Relaxed structures from a DFT study of interstitial H in amorphous In-Ga-Mg oxide (In:Ga:Mg = 1:1:1)

They can include metastable forms and reference structures, such as a clean host or a free molecule. Learned potentials proposed many of the starting structures, and made any amorphous part.

A periodic cell (Ga22HIn22Mg22O88, charge +1), relaxed in r2SCAN:
155
Lattice="12.4633 0 0 0 12.4633 0 0 0 12.4633" pbc="T T T"
Ga 2.889 4.25 0.022
Mg 3.991 7.703 0.013
O 10.774 9.851 0.139
In 4.205 11.403 0.136
Mg 9.164 3.804 0.201
O 6.317 11.247 0.208
O 8.517 0.847 0.602
Ga 11.729 0.845 0.86
Mg 6.615 9.462 0.942
O 0.598 11.662 0.866
O 0.21 5.233 0.983
O 4.497 9.463 0.958
O 10.758 2.579 1.113
Mg 8.291 7.196 1.105
O 0.378 8.064 1.22
O 0.769 1.777 1.39
O 5.731 1.486 1.629
Mg 1.862 6.27 1.707
Mg 11.402 6.575 1.671
O 2.609 4.341 1.823
O 6.079 4.776 1.762
O 3.329 12.149 1.829
In 7.124 12.276 1.909
Mg 9.934 9.8 1.995
Ga 9.379 1.628 2.114
O 3.684 7.246 2.142
In 0.578 9.966 2.068
Ga 1.66 0.385 2.172
O 8.624 3.42 2.221
In 12.437 3.567 2.18
O 9.837 7.763 2.201
O 6.813 7.948 2.244
O 8.049 10.373 2.229
O 10.623 0.152 2.264
Ga 3.993 9.026 2.675
In 5.495 6.39 2.845
In 6.638 3.042 2.895
O 11.081 5.058 3.123
O 2.304 9.474 3.279
O 11.352 10.076 3.327
In 4.331 0.725 3.397
O 8.086 1.078 3.385
O 2.429 1.57 3.564
Mg 2.84 3.636 3.594
O 0.983 6.637 3.598
O 0.807 11.885 3.585
O 5.895 11.946 3.743
In 7.152 9.4 3.85
O 4.813 2.746 3.919
Ga 11.381 11.995 3.851
In 9.371 4.259 4.034
Ga 9.541 7.382 3.997
O 8.349 6.068 4.127
H 11.948 7.371 4.052
O 0.784 3.578 4.153
O 5.075 9.254 4.159
Ga 1.886 7.966 4.434
O 11.508 1.253 4.721
O 5.609 6.498 4.831
O 11.252 7.408 4.755
O 7.55 3.546 4.944
O 8.958 8.908 4.905
Mg 1.825 10.891 4.904
In 12.306 5.275 4.98
Mg 7.261 0.354 5.072
In 1.015 1.682 5.144
Mg 11.432 9.367 5.323
O 3.144 4.469 5.396
O 0.931 9.247 5.444
O 3.475 11.774 5.395
Mg 6.966 5.399 5.483
Mg 5.163 10.802 5.475
O 10.515 11.323 5.505
O 7.281 10.846 5.58
O 3.077 7.59 5.703
O 10.459 4.533 5.863
In 4.368 2.898 5.971
Mg 4.976 7.907 5.973
Ga 8.991 10.442 6.04
Mg 10.398 0.818 6.225
O 5.77 1.186 6.34
O 8.503 0.883 6.624
O 2.576 1.891 6.599
O 0.998 12.113 6.68
O 0.669 5.841 6.829
In 7.418 2.7 6.939
In 2.911 5.832 6.898
Ga 2.811 0.061 6.965
O 5.273 9.563 7.035
O 5.682 4.036 7.109
O 7.891 5.886 7.088
Ga 9.496 5.064 7.349
O 11.55 8.937 7.312
In 1.148 8.738 7.475
O 5.17 6.96 7.91
O 9.033 10.375 7.886
O 11.009 0.942 8.041
Ga 5.712 0.623 8.146
Mg 6.851 10.068 8.075
O 8.953 3.496 8.212
O 2.508 7.413 8.275
O 4.036 12.315 8.321
Ga 0.049 12.381 8.346
Ga 12.265 5.446 8.404
Ga 6.704 6.16 8.471
O 2.359 10.06 8.522
Mg 8.848 0.039 8.553
O 10.5 5.988 8.565
Mg 4.267 8.716 8.616
Ga 10.654 9.688 8.686
O 6.921 11.9 8.749
O 12.291 3.612 8.792
O 3.006 4.733 8.83
O 6.359 2.155 8.952
Mg 10.573 2.603 9.17
In 4.857 3.719 9.17
O 1.39 0.749 9.346
In 1.675 2.92 9.376
O 11.744 11.039 9.37
O 7.825 7.161 9.625
O 3.558 2.18 9.714
O 6.51 4.821 9.795
Mg 7.857 3.088 9.904
O 6.106 9.53 9.891
Ga 3.234 0.358 9.952
O 9.064 1.482 9.992
O 0.447 6.165 9.986
In 2.504 6.459 10.116
O 10.195 8.669 10.153
Ga 2.242 9.757 10.32
In 9.592 6.345 10.521
O 3.445 8.392 10.645
Mg 6.608 11.374 10.666
Ga 6.768 8.094 10.789
O 8.673 11.311 10.811
O 10.277 4.169 10.928
O 4.966 0.324 11.057
O 0.65 9.418 11.139
O 2.748 11.381 11.085
O 1.507 3.655 11.369
Ga 9.351 9.724 11.4
Mg 12.251 11.202 11.397
Ga 9.354 0.468 11.476
In 12.2 4.827 11.473
O 11.178 0.361 11.665
O 7.37 3.149 11.825
O 4.573 3.796 11.773
O 5.755 7.081 11.932
O 11.005 6.802 12.046
Ga 11.941 8.368 12.025
In 5.658 1.997 12.079
In 6.374 5.067 12.068
O 2.79 6.124 12.157
O 7.991 8.704 12.153
O 8.424 5.706 12.341

A periodic cell (Ga22HIn22Mg22O88, charge +1), relaxed in HSE06:
155
Lattice="12.4633 0 0 0 12.4633 0 0 0 12.4633" pbc="T T T"
Ga 2.891 4.268 0.033
Mg 3.996 7.69 0
O 10.764 9.85 0.14
In 4.216 11.406 0.133
Mg 9.158 3.81 0.199
O 6.313 11.25 0.217
O 8.526 0.843 0.607
Ga 11.721 0.848 0.872
O 4.486 9.463 0.945
Mg 6.616 9.466 0.941
O 0.595 11.654 0.879
O 0.202 5.24 0.992
O 10.755 2.583 1.121
Mg 8.288 7.2 1.102
O 0.368 8.08 1.229
O 0.754 1.775 1.408
O 5.753 1.502 1.622
Mg 1.857 6.272 1.719
Mg 11.403 6.585 1.676
O 2.604 4.362 1.83
O 6.1 4.796 1.773
O 3.334 12.187 1.793
In 7.131 12.279 1.908
Mg 9.932 9.793 2.001
Ga 9.374 1.632 2.114
O 3.693 7.242 2.135
In 0.574 9.969 2.078
Ga 1.66 0.383 2.168
O 8.627 3.42 2.228
In 12.427 3.571 2.17
O 9.834 7.762 2.201
O 6.813 7.952 2.236
O 8.048 10.377 2.231
O 10.633 0.176 2.291
Ga 3.99 9.022 2.661
In 5.501 6.403 2.843
In 6.643 3.058 2.888
O 11.077 5.057 3.126
In 4.35 0.759 3.336
O 2.299 9.458 3.272
O 11.356 10.082 3.326
O 8.08 1.083 3.377
O 2.442 1.565 3.554
Mg 2.83 3.641 3.587
O 0.966 6.647 3.61
O 0.819 11.876 3.584
O 5.88 11.968 3.724
In 7.148 9.398 3.838
O 4.819 2.756 3.899
Ga 11.394 11.996 3.862
In 9.36 4.277 4.027
Ga 9.55 7.396 3.999
O 0.771 3.573 4.133
O 8.365 6.08 4.132
H 11.959 7.369 4.073
O 5.081 9.264 4.129
Ga 1.892 7.96 4.443
O 11.545 1.228 4.763
O 5.642 6.52 4.819
O 11.252 7.424 4.76
O 7.548 3.56 4.938
O 8.936 8.908 4.897
Mg 1.841 10.879 4.89
In 12.285 5.258 4.966
Mg 7.253 0.356 5.058
In 1.036 1.695 5.127
Mg 11.454 9.377 5.335
O 3.137 4.449 5.393
O 3.472 11.735 5.413
Mg 6.983 5.416 5.475
O 0.955 9.243 5.46
Mg 5.162 10.791 5.458
O 7.279 10.852 5.545
O 10.508 11.313 5.497
O 3.096 7.54 5.676
In 4.368 2.885 5.941
O 10.439 4.534 5.852
Mg 4.981 7.882 5.995
Ga 8.979 10.441 6.025
Mg 10.403 0.798 6.236
O 5.776 1.187 6.327
O 8.504 0.89 6.612
O 2.589 1.866 6.554
O 1.007 12.088 6.731
O 0.643 5.756 6.818
In 7.413 2.7 6.921
In 2.843 5.808 6.877
Ga 2.814 0.047 6.957
O 5.281 9.557 7.026
O 5.664 4.008 7.093
O 7.882 5.871 7.1
Ga 9.489 5.054 7.348
O 11.567 8.963 7.324
In 1.151 8.796 7.5
O 5.187 6.98 7.934
O 9.029 10.381 7.87
O 11.003 0.932 8.049
Ga 5.718 0.62 8.126
Mg 6.839 10.066 8.088
O 8.942 3.485 8.203
O 2.463 7.398 8.243
O 4.033 12.349 8.323
Ga 12.257 5.406 8.409
Ga 0.056 12.396 8.369
Mg 8.833 0.055 8.54
Ga 6.706 6.159 8.486
O 2.403 10.039 8.548
O 10.498 5.956 8.572
Mg 4.254 8.71 8.602
Ga 10.647 9.71 8.685
O 6.917 11.899 8.748
O 12.292 3.581 8.814
O 3.002 4.735 8.823
O 6.357 2.153 8.926
In 4.851 3.713 9.123
Mg 10.563 2.592 9.158
O 1.393 0.764 9.38
In 1.669 2.922 9.435
O 11.751 11.044 9.378
O 3.558 2.202 9.736
O 7.833 7.13 9.653
O 6.478 4.809 9.789
Mg 7.837 3.075 9.892
O 6.125 9.529 9.903
Ga 3.245 0.373 9.958
O 9.063 1.483 9.995
O 0.458 6.128 9.977
In 2.503 6.457 10.093
O 10.178 8.689 10.14
Ga 2.257 9.756 10.344
In 9.601 6.332 10.531
O 3.44 8.369 10.63
Mg 6.613 11.376 10.67
Ga 6.776 8.088 10.794
O 8.668 11.315 10.826
O 10.29 4.193 10.952
O 4.973 0.342 11.073
O 0.655 9.426 11.147
O 2.782 11.378 11.082
O 1.498 3.657 11.404
Ga 9.345 9.725 11.4
Mg 12.238 11.2 11.407
Ga 9.354 0.468 11.477
In 12.206 4.842 11.486
O 11.172 0.354 11.684
O 7.362 3.15 11.815
O 4.575 3.801 11.825
O 5.758 7.071 11.924
O 11.015 6.818 12.033
Ga 11.942 8.384 12.04
In 5.647 2.014 12.082
In 6.375 5.065 12.069
O 2.78 6.129 12.138
O 7.988 8.707 12.155
O 8.42 5.708 12.346

A periodic cell (Ga22HIn22Mg22O88, net moment 1 μB), relaxed in r2SCAN:
155
Lattice="12.4633 0 0 0 12.4633 0 0 0 12.4633" pbc="T T T"
Mg 4.003 7.709 0.009
O 10.753 9.855 0.119
In 4.204 11.379 0.141
Mg 9.196 3.828 0.189
O 6.325 11.236 0.201
H 2.004 9.546 0.39
O 8.509 0.831 0.609
Ga 11.728 0.88 0.847
O 0.569 11.736 0.848
Mg 6.656 9.445 0.938
O 4.557 9.457 0.985
O 10.743 2.598 1.079
O 0.219 5.343 1.098
Mg 8.418 7.174 1.085
O 0.351 8.134 1.316
O 0.755 1.83 1.406
O 5.726 1.47 1.621
O 6.074 4.745 1.737
Mg 1.991 6.192 1.706
O 2.678 4.285 1.796
O 3.311 12.188 1.804
In 7.12 12.261 1.912
Mg 9.955 9.759 2.002
Ga 9.373 1.638 2.105
O 3.757 7.222 2.109
In 0.64 10.054 2.093
Ga 1.651 0.439 2.18
O 8.612 3.414 2.222
In 12.412 3.601 2.2
O 9.876 7.756 2.237
O 6.888 7.923 2.222
O 8.067 10.37 2.226
O 10.646 0.21 2.288
Mg 11.722 6.741 2.335
Ga 4.01 8.992 2.684
In 5.579 6.382 2.826
In 6.631 3.021 2.883
O 11.054 4.957 3.16
O 2.341 9.456 3.308
O 11.364 10.104 3.309
In 4.315 0.722 3.396
O 8.075 1.073 3.379
O 1.11 6.536 3.515
O 2.417 1.585 3.588
Mg 2.833 3.663 3.606
O 0.829 11.861 3.558
O 5.879 11.944 3.743
In 7.194 9.369 3.842
O 4.814 2.732 3.92
Ga 11.393 11.995 3.862
Ga 9.543 7.317 4.041
In 9.342 4.229 4.062
O 8.293 6.035 4.109
O 0.794 3.648 4.182
O 5.119 9.221 4.154
Ga 1.836 7.928 4.405
O 11.255 7.284 4.629
O 11.548 1.252 4.749
O 5.574 6.463 4.82
O 8.983 8.897 4.913
Mg 1.796 10.882 4.938
O 7.52 3.515 4.953
In 12.247 5.39 4.985
Mg 7.264 0.348 5.072
In 1.015 1.786 5.18
Mg 11.411 9.173 5.22
O 3.166 4.449 5.419
O 0.906 9.216 5.418
O 3.472 11.75 5.397
Mg 6.93 5.369 5.487
Mg 5.172 10.786 5.451
O 10.504 11.355 5.483
O 7.291 10.836 5.566
O 3.042 7.585 5.69
O 10.44 4.484 5.882
Mg 4.952 7.899 5.94
In 4.383 2.88 5.975
Ga 9.015 10.444 6.019
Mg 10.409 0.814 6.235
O 5.767 1.168 6.349
O 8.506 0.889 6.622
O 2.588 1.881 6.612
O 0.999 12.089 6.702
O 0.675 5.881 6.841
In 2.918 5.827 6.898
Ga 2.805 0.048 6.958
In 7.417 2.687 6.954
O 5.268 9.55 7.023
O 5.687 4.019 7.126
O 7.878 5.866 7.076
Ga 9.486 5.048 7.344
O 11.53 8.909 7.272
In 1.127 8.677 7.441
O 5.151 6.936 7.878
O 9.033 10.392 7.865
O 10.983 0.896 8.072
Mg 6.857 10.058 8.055
Ga 5.7 0.605 8.152
O 8.938 3.493 8.233
O 2.526 7.408 8.276
O 4.018 12.31 8.329
Ga 12.268 5.405 8.397
Ga 0.044 12.352 8.36
O 10.508 5.976 8.536
Ga 6.679 6.129 8.453
O 2.305 10.031 8.515
Mg 8.859 0.03 8.552
Mg 4.258 8.699 8.6
Ga 10.648 9.675 8.645
O 12.289 3.559 8.683
O 6.919 11.888 8.74
O 3.002 4.716 8.838
O 6.331 2.135 8.976
Mg 10.572 2.607 9.196
In 4.833 3.694 9.196
O 1.361 0.738 9.378
In 1.63 2.92 9.423
O 11.758 10.99 9.378
O 7.8 7.14 9.59
O 3.513 2.172 9.754
O 6.497 4.802 9.787
Mg 7.84 3.082 9.906
O 6.111 9.518 9.876
Ga 3.21 0.349 9.959
O 9.045 1.483 9.993
O 0.474 6.106 9.968
In 2.511 6.445 10.112
O 10.108 8.674 10.078
Ga 2.214 9.74 10.312
In 9.594 6.36 10.464
O 3.437 8.387 10.639
Mg 6.602 11.362 10.657
Ga 6.776 8.08 10.775
O 8.664 11.318 10.799
O 10.322 4.168 10.916
O 4.962 0.309 11.058
O 2.76 11.355 11.072
O 0.648 9.395 11.208
O 1.456 3.679 11.402
Ga 9.345 9.72 11.363
Mg 12.21 11.186 11.419
Ga 9.339 0.471 11.477
In 12.18 4.949 11.59
O 11.161 0.368 11.657
O 4.584 3.776 11.735
O 7.379 3.141 11.829
O 11.014 6.817 11.928
O 5.742 7.066 11.893
In 5.674 1.978 12.072
In 6.385 5.064 12.057
Ga 11.928 8.349 12.149
O 8.004 8.686 12.133
O 2.811 6.106 12.154
O 8.424 5.703 12.293
Ga 2.903 4.216 12.456

A periodic cell (Ga22HIn22Mg22O88, net moment 1 μB), relaxed in HSE06:
155
Lattice="12.4633 0 0 0 12.4633 0 0 0 12.4633" pbc="T T T"
O 10.747 9.852 0.119
In 4.216 11.384 0.14
Mg 9.194 3.835 0.188
O 6.322 11.242 0.214
H 1.927 9.528 0.304
O 8.521 0.828 0.616
Ga 11.722 0.882 0.863
Mg 6.655 9.45 0.94
O 0.565 11.731 0.865
O 4.547 9.459 0.971
O 10.739 2.603 1.086
O 0.214 5.345 1.098
Mg 8.409 7.178 1.09
O 0.335 8.147 1.327
O 0.741 1.829 1.428
O 5.749 1.489 1.616
O 6.099 4.766 1.745
Mg 1.988 6.196 1.71
O 2.688 4.309 1.798
O 3.316 12.227 1.768
In 7.13 12.265 1.913
Mg 9.955 9.751 2.011
Ga 9.37 1.642 2.107
O 3.763 7.222 2.1
In 0.636 10.054 2.102
Ga 1.651 0.439 2.178
O 8.619 3.415 2.233
In 12.397 3.61 2.188
O 9.875 7.753 2.239
O 6.886 7.929 2.22
O 8.068 10.374 2.229
O 10.657 0.238 2.319
Mg 11.727 6.745 2.337
Ga 4.007 8.991 2.669
In 5.579 6.394 2.821
In 6.641 3.041 2.879
O 11.05 4.964 3.162
In 4.34 0.764 3.325
O 2.336 9.442 3.297
O 11.369 10.109 3.313
O 8.067 1.079 3.373
O 1.099 6.543 3.516
O 2.436 1.584 3.574
Mg 2.826 3.675 3.596
O 0.842 11.856 3.559
O 5.862 11.966 3.724
In 7.189 9.372 3.831
O 4.826 2.747 3.904
Ga 11.406 11.996 3.877
Ga 9.55 7.332 4.045
In 9.334 4.249 4.057
O 8.308 6.048 4.116
O 5.123 9.228 4.128
O 0.781 3.649 4.155
Ga 1.845 7.921 4.409
O 11.252 7.292 4.647
O 11.59 1.226 4.799
O 5.601 6.476 4.805
O 7.522 3.529 4.949
O 8.959 8.897 4.908
Mg 1.809 10.869 4.927
In 12.227 5.385 4.972
Mg 7.254 0.351 5.059
In 1.038 1.811 5.153
Mg 11.432 9.176 5.233
O 3.155 4.423 5.418
O 0.93 9.207 5.433
Mg 5.169 10.776 5.437
O 3.466 11.706 5.423
Mg 6.946 5.383 5.479
O 7.288 10.845 5.529
O 10.494 11.347 5.477
O 3.063 7.535 5.661
In 4.379 2.862 5.949
O 10.42 4.489 5.871
Mg 4.956 7.875 5.952
Ga 9.001 10.446 6.006
Mg 10.416 0.793 6.25
O 5.773 1.169 6.339
O 8.506 0.896 6.613
O 2.591 1.849 6.569
O 0.651 5.777 6.827
O 1.009 12.034 6.766
In 7.41 2.688 6.938
In 2.848 5.804 6.875
Ga 2.802 0.025 6.956
O 5.278 9.541 7.014
O 5.665 3.987 7.113
O 7.866 5.85 7.089
Ga 9.476 5.037 7.344
O 11.546 8.937 7.286
In 1.129 8.757 7.469
O 5.164 6.953 7.901
O 9.029 10.4 7.85
Ga 5.705 0.604 8.136
O 10.978 0.88 8.085
Mg 6.841 10.056 8.075
O 8.927 3.48 8.224
O 2.474 7.396 8.239
O 4.016 12.343 8.332
Ga 12.259 5.366 8.401
Ga 0.051 12.358 8.39
Mg 8.842 0.045 8.541
O 10.504 5.945 8.543
Ga 6.679 6.133 8.467
O 2.361 10.013 8.545
Mg 4.234 8.686 8.575
Ga 10.637 9.696 8.647
O 12.287 3.528 8.718
O 6.914 11.888 8.741
O 3.001 4.722 8.83
O 6.33 2.133 8.954
Mg 10.561 2.592 9.186
In 4.828 3.691 9.154
O 1.363 0.749 9.414
O 11.77 10.985 9.395
In 1.622 2.92 9.476
O 7.807 7.112 9.619
O 3.512 2.193 9.765
O 6.47 4.792 9.781
Mg 7.823 3.071 9.896
O 6.137 9.522 9.896
Ga 3.223 0.366 9.965
O 9.044 1.483 9.999
O 0.488 6.069 9.956
In 2.51 6.444 10.085
O 10.088 8.693 10.067
Ga 2.244 9.742 10.339
In 9.6 6.344 10.472
O 3.44 8.361 10.618
Mg 6.61 11.367 10.665
Ga 6.785 8.076 10.784
O 8.661 11.322 10.818
O 10.329 4.192 10.939
O 4.971 0.33 11.075
O 2.796 11.357 11.072
O 0.673 9.406 11.238
O 1.453 3.681 11.432
Ga 9.339 9.721 11.366
Mg 12.202 11.185 11.435
Ga 9.341 0.471 11.48
In 12.187 4.96 11.591
O 11.157 0.362 11.679
O 7.374 3.144 11.82
O 4.588 3.783 11.772
O 11.036 6.831 11.894
O 5.748 7.058 11.891
In 5.665 1.998 12.076
In 6.39 5.064 12.056
O 2.799 6.114 12.133
O 8.002 8.69 12.141
Ga 11.927 8.361 12.163
O 8.424 5.707 12.302
Ga 2.908 4.237 12.462
Mg 4.007 7.698 12.458

A periodic cell (Ga22HIn22Mg22O88, charge -1), relaxed in r2SCAN:
155
Lattice="12.4633 0 0 0 12.4633 0 0 0 12.4633" pbc="T T T"
Ga 2.882 4.22 0.014
Mg 3.999 7.718 0.041
O 10.749 9.841 0.094
Mg 9.174 3.805 0.185
In 4.109 11.24 0.162
O 6.289 11.251 0.214
O 8.501 0.839 0.604
Ga 11.728 0.884 0.823
H 2.355 9.92 0.798
O 0.521 11.823 0.826
O 4.713 9.399 1.047
Mg 6.723 9.463 0.952
O 10.728 2.598 1.075
O 0.191 5.334 1.098
Mg 8.464 7.168 1.071
O 0.364 8.06 1.274
O 0.741 1.875 1.402
O 5.76 1.513 1.635
O 6.083 4.758 1.739
Mg 1.957 6.226 1.691
O 3.346 12.344 1.714
O 2.662 4.317 1.813
In 0.868 10.013 1.908
In 7.116 12.262 1.903
Mg 10.048 9.778 2.002
Ga 1.66 0.482 2.139
Ga 9.379 1.625 2.106
O 3.752 7.215 2.125
O 8.628 3.417 2.233
In 12.397 3.608 2.217
O 9.901 7.764 2.245
O 6.952 7.904 2.224
O 8.121 10.382 2.216
O 10.638 0.193 2.265
Mg 11.735 6.757 2.351
Ga 4.033 8.98 2.703
In 5.596 6.401 2.82
In 6.653 3.049 2.887
O 11.056 4.971 3.18
O 11.547 10.099 3.226
In 4.349 0.8 3.32
O 8.075 1.07 3.375
O 2.406 9.445 3.409
O 1.122 6.535 3.534
O 2.459 1.649 3.555
Mg 2.814 3.71 3.627
O 0.906 11.96 3.582
O 5.853 11.96 3.73
In 7.232 9.366 3.82
Ga 11.465 11.971 3.797
O 4.844 2.786 3.932
Ga 9.562 7.307 4.043
In 9.36 4.218 4.079
O 8.312 6.026 4.131
O 0.78 3.637 4.199
O 5.169 9.193 4.165
Ga 1.854 7.917 4.443
O 11.27 7.287 4.639
O 11.538 1.238 4.707
O 5.577 6.44 4.816
O 9.014 8.899 4.895
Mg 1.825 10.84 4.886
O 7.542 3.507 4.968
In 12.26 5.388 5.003
Mg 7.255 0.345 5.053
In 1.027 1.718 5.12
Mg 11.442 9.196 5.184
Mg 5.18 10.775 5.439
O 10.533 11.311 5.424
O 3.467 11.697 5.435
O 3.15 4.448 5.454
Mg 6.934 5.354 5.486
O 0.921 9.203 5.456
O 7.309 10.839 5.515
O 3.067 7.567 5.719
O 10.444 4.485 5.9
Mg 4.974 7.889 5.938
In 4.362 2.863 5.976
Ga 9.027 10.446 5.994
Mg 10.413 0.779 6.19
O 5.769 1.158 6.348
O 8.507 0.87 6.599
O 2.582 1.843 6.583
O 0.968 12.085 6.716
In 2.93 5.832 6.934
O 0.673 5.875 6.862
Ga 2.781 0.012 6.961
In 7.405 2.664 6.954
O 5.296 9.539 7.028
O 5.673 4.003 7.128
O 7.86 5.864 7.083
Ga 9.468 5.042 7.348
O 11.515 8.915 7.269
In 1.108 8.699 7.476
O 9.019 10.402 7.839
O 5.118 6.92 7.878
O 10.958 0.916 8.037
Ga 5.682 0.586 8.149
Mg 6.865 10.043 8.084
O 8.913 3.488 8.233
O 2.499 7.41 8.306
O 4 12.308 8.335
Ga 12.257 5.403 8.41
Ga 0.017 12.377 8.356
Mg 8.85 0.03 8.529
O 10.491 5.97 8.54
Ga 6.648 6.112 8.453
O 2.324 10.02 8.537
Mg 4.222 8.718 8.597
Ga 10.629 9.681 8.636
O 12.27 3.559 8.706
O 6.909 11.881 8.744
O 2.991 4.718 8.866
O 6.311 2.119 8.972
Mg 10.549 2.6 9.193
In 4.815 3.678 9.197
O 1.336 0.748 9.382
In 1.61 2.918 9.446
O 11.695 11.029 9.36
O 7.76 7.131 9.586
O 3.495 2.166 9.761
O 6.479 4.783 9.785
Mg 7.815 3.067 9.908
O 6.092 9.516 9.893
Ga 3.199 0.34 9.97
O 9.018 1.47 9.977
O 0.455 6.098 9.987
O 10.045 8.67 10.039
In 2.492 6.454 10.14
Ga 2.172 9.726 10.345
In 9.559 6.357 10.453
O 3.419 8.397 10.677
Mg 6.562 11.367 10.676
Ga 6.745 8.068 10.785
O 8.63 11.306 10.817
O 10.291 4.147 10.91
O 4.924 0.273 11.064
O 0.55 9.375 11.098
O 2.712 11.357 11.057
O 1.437 3.685 11.417
Ga 9.335 9.71 11.356
Mg 12.178 11.188 11.403
Ga 9.316 0.464 11.469
O 11.135 0.39 11.625
In 12.141 4.938 11.598
O 7.344 3.116 11.828
O 4.558 3.757 11.757
O 10.968 6.814 11.913
O 5.706 7.029 11.869
In 5.629 1.941 12.074
In 6.364 5.043 12.061
Ga 11.934 8.324 12.131
O 7.999 8.66 12.121
O 2.802 6.108 12.17
O 8.406 5.684 12.289

A periodic cell (Ga22HIn22Mg22O88, charge -1), relaxed in HSE06:
155
Lattice="12.4633 0 0 0 12.4633 0 0 0 12.4633" pbc="T T T"
Ga 2.889 4.238 0.02
Mg 4.006 7.702 0.025
O 10.74 9.841 0.095
Mg 9.175 3.814 0.181
In 4.135 11.26 0.167
O 6.289 11.257 0.227
O 8.51 0.835 0.61
Ga 11.722 0.888 0.834
H 2.351 9.931 0.828
O 0.512 11.827 0.827
O 4.698 9.403 1.027
Mg 6.716 9.467 0.952
O 10.723 2.607 1.079
O 0.187 5.339 1.099
Mg 8.45 7.172 1.079
O 0.347 8.081 1.28
O 0.723 1.877 1.425
O 5.786 1.531 1.623
O 6.11 4.778 1.746
Mg 1.956 6.228 1.696
O 3.349 12.397 1.668
O 2.67 4.338 1.816
In 0.862 10.022 1.917
In 7.126 12.265 1.905
Mg 10.045 9.765 2.006
Ga 1.658 0.482 2.131
Ga 9.374 1.63 2.105
O 3.762 7.211 2.111
O 8.632 3.417 2.244
In 12.379 3.619 2.204
O 9.897 7.759 2.246
O 6.943 7.909 2.221
O 8.117 10.383 2.218
O 10.653 0.225 2.297
Mg 11.737 6.763 2.346
Ga 4.028 8.975 2.685
In 5.595 6.409 2.816
In 6.659 3.065 2.88
O 11.048 4.981 3.179
O 11.543 10.101 3.229
In 4.366 0.838 3.257
O 8.069 1.073 3.369
O 2.404 9.417 3.407
O 2.467 1.641 3.549
O 1.107 6.542 3.535
Mg 2.802 3.716 3.616
O 0.925 11.924 3.555
O 5.832 11.982 3.708
In 7.223 9.366 3.809
Ga 11.483 11.965 3.806
O 4.852 2.793 3.914
Ga 9.566 7.322 4.047
In 9.347 4.241 4.071
O 8.322 6.041 4.136
O 5.17 9.199 4.138
O 0.763 3.642 4.174
Ga 1.859 7.906 4.451
O 11.263 7.298 4.662
O 11.594 1.197 4.757
O 5.599 6.451 4.803
O 8.978 8.892 4.895
Mg 1.847 10.817 4.861
Mg 7.244 0.348 5.04
O 7.539 3.521 4.962
In 12.234 5.386 4.988
In 1.049 1.758 5.108
Mg 11.464 9.202 5.202
Mg 5.178 10.763 5.427
O 10.524 11.296 5.417
O 3.137 4.417 5.451
Mg 6.946 5.368 5.479
O 0.944 9.196 5.472
O 7.303 10.849 5.481
O 3.46 11.648 5.464
O 3.084 7.511 5.693
In 4.359 2.845 5.947
O 10.421 4.489 5.886
Mg 4.974 7.864 5.953
Ga 9.01 10.446 5.98
Mg 10.424 0.752 6.203
O 5.774 1.158 6.336
O 2.589 1.81 6.545
O 8.511 0.877 6.587
O 0.649 5.769 6.847
O 0.975 12.036 6.789
In 7.399 2.665 6.935
In 2.853 5.805 6.912
O 5.304 9.529 7.02
Ga 2.775 12.45 6.963
O 5.652 3.972 7.111
O 7.849 5.85 7.094
Ga 9.458 5.033 7.346
O 11.533 8.944 7.287
In 1.113 8.785 7.506
O 9.012 10.409 7.823
O 5.133 6.938 7.905
O 10.955 0.905 8.047
Ga 5.687 0.586 8.133
Mg 6.85 10.042 8.099
O 8.902 3.477 8.222
O 2.447 7.401 8.27
O 3.998 12.341 8.337
Ga 12.248 5.362 8.413
Ga 0.021 12.387 8.392
Mg 8.834 0.045 8.515
O 10.489 5.937 8.546
Ga 6.65 6.118 8.468
Mg 4.206 8.702 8.579
Ga 10.616 9.703 8.638
O 2.375 10.008 8.574
O 12.271 3.526 8.738
O 6.904 11.88 8.742
O 6.311 2.118 8.946
O 2.99 4.723 8.857
Mg 10.538 2.587 9.18
In 4.81 3.675 9.15
O 1.338 0.755 9.43
O 11.691 11.033 9.378
In 1.603 2.914 9.502
O 7.772 7.101 9.616
O 3.496 2.187 9.773
O 6.452 4.772 9.777
Mg 7.798 3.058 9.894
O 6.118 9.517 9.909
Ga 3.217 0.354 9.979
O 9.015 1.471 9.979
O 0.469 6.06 9.973
O 10.026 8.69 10.03
In 2.492 6.452 10.113
Ga 2.197 9.728 10.379
In 9.57 6.34 10.463
O 3.417 8.369 10.661
Mg 6.569 11.373 10.68
Ga 6.758 8.063 10.792
O 8.624 11.311 10.835
O 10.303 4.174 10.93
O 4.946 0.299 11.072
O 0.565 9.393 11.111
O 2.767 11.352 11.062
O 1.435 3.685 11.448
Ga 9.327 9.712 11.358
Mg 12.163 11.191 11.415
Ga 9.314 0.466 11.469
O 11.127 0.392 11.642
In 12.153 4.952 11.6
O 7.344 3.123 11.815
O 4.565 3.764 11.795
O 10.994 6.83 11.879
O 5.716 7.021 11.866
In 5.627 1.963 12.074
In 6.372 5.043 12.06
O 2.79 6.113 12.149
Ga 11.936 8.343 12.135
O 7.997 8.666 12.13
O 8.408 5.69 12.299
